DFT results

When P on Si's site in beta-Si3N4 (P63/m) (charge 0, spin 1/2, about C1 symmetry) is calculated with r2SCAN on HSE06 geometries (remark: this charge is never the stable one), the net spin on all the N atoms is 0.37 electrons, the net spin on all the P atoms is 0.38 electrons and the net spin on all the Si atoms is 0.25 electrons.